First-principles data

1. Al-doped 4H-SiC (10^18.8 cm⁻³) grown at 1800 °C with an anion share of 1: r²SCAN log10 of the holes per cm³ 18.08, log10 of the compensating charge per cm³ 12.33, supersaturation -1.16 eV